DFT results

crystal & symmetry & system & functional & result \\
\hline
Co$_{3}$Ag$_{3}$Cu & R3m & - & GGA-PBEsol & enthalpy of formation 0.30 eV/atom \\
AgBr$_{3}$ & R$\bar{3}$m & - & PET-OMat-S+D3(BJ) (machine-learned potential) & enthalpy of formation -0.43 eV/atom \\
Cd$_{2}$Si$_{2}$Sb$_{3}$As & C2 & - & GGA-PBEsol & transverse sound velocity v$_{t}$ of the polycrystalline aggregate 2.190 km s⁻¹; elastic-constant Debye temperature T$_{D}$ 239.1 K \\
SrMg$_{3}$La$_{2}$ & P4/mmm & (110) face, 11.3 Å film & GGA-PBEsol & E$_{vac}$ − E$_{F}$ 3.05 eV \\
Sc$_{4}$BiTeS$_{2}$ & Pmmm & - & HSE06 & computed bandgap energy 0.00 eV \\
anti-CdI2-type dititanium monoxide & - & oxygen-site phosphorus, 1 in 9 & BLYP & density of states within about 0.4 eV of the Fermi energy 0.529 states/eV per atom \\
HfSnS$_{2}$Te$_{2}$ & P2/m & - & LDA & density of states within about 0.2 eV of the Fermi energy 0.200 states/eV per atom \\
Ca2CuZn4Ge3 & C222 & - & vdW-DF3-opt1 & density of states within about 0.4 eV of the Fermi energy 0.259 states/eV per atom \\